First-principles data

Ta0.59Sr0.18Zr0.18Si0.05O2.115 glass was studied in r2SCAN+rVV10 (remark: a learned potential made the glass), where its density (d) equals 6.552 g/cc, its Young modulus equals 84.7 GPa, its average cation CN equals 6.09, its average bond length equals 2.135 Å and its formation energy E_f equals -3.21 eV atom⁻¹. Sn0.72Zn0.28O1.72 glass was studied in DFT (r2SCAN) (remark: a learned potential made the glass), where its ε(0) equals 15.4.